Calculated properties

clean ruthenium (0001) surface, butanal adsorbed, 1.01 nm² cell | r2SCAN+rVV10 | closest C···Ru contact, C of the molecule to Ru of the surface 2.16 Å | closest O···Ru contact, O of the molecule to Ru of the surface 2.12 Å | closest H···Ru contact, H of the molecule to Ru of the surface 1.82 Å | maximum adsorption-induced C–O bond stretching in the molecule 12 % | net Bader charge on the adsorbed molecule -0.56 e